DFT results

crystal	system	theory	remark	result
(101) face of α-cristobalite (SiO<sub>2</sub>) bearing 4.9 single silanols (≡Si–OH) per square nanometre	reaction Sn-O-H* + GaMe3 → Sn-O-GaMe2* + CH4 (next cycle's ligand exchange; following O-H* + SnCl4 → O-SnCl3* + HCl and then O-SnCl3* + H2O → O-SnCl2(OH)* + HCl and then O-SnCl2(OH)* + H2O → O-SnCl(OH)2* + HCl and then O-SnCl(OH)2* + H2O → O-Sn(OH)3* + HCl; the grafted Sn is bonded to one O and one OH of the surface), 1.63 nm² cell	r2SCAN+rVV10	not checked against measurements; the starting surface has a lower form	E(pre-reaction complex) − E(surface) − E(gas-phase reactant) -1.00 eV; energy of the separated products relative to the separated reactants -1.69 eV; ΔE<sub>rxn</sub> from separated reactants to products still adsorbed on the surface -1.91 eV; desorption energy of the gas-phase product 0.22 eV
(2×1)-reconstructed Ge(100) surface with each dimer atom capped by a single F	etch step (*Ge)2(*GeF)GeF + H2O(g) → (*Ge)2(*GeF)Ge(OH) + HF(g) (H2O replacing F), 1.28 nm² cell	rev-vdW-DF2//r2SCAN+rVV10	not checked against measurements	E<sub>ads</sub> = E(surface + reactant) − E(surface) − E(reactant) -0.63 eV; energy of the separated products relative to the separated reactants 0.13 eV; E(adsorbed products) − E(separated reactants) -0.44 eV; desorption energy of the gas-phase product 0.57 eV
NH<sub>2</sub>/NH-terminated β-Si<sub>3</sub>N<sub>4</sub>(0001) (6.0 and 6.0 nm⁻², respectively)	reaction N-SiHCl2* + N → N-SiCl2* + NH (hydrogen abstraction by a radical; following N-H* + SiHCl3 → N-SiHCl2* + HCl; the grafted Si is bonded to one NH of the surface), 1.50 nm² cell	HSE06-D3(BJ)//r2SCAN+rVV10	not checked against measurements; no other adsorption site was searched	E(pre-reaction complex) − E(surface) − E(gas-phase reactant) -0.09 eV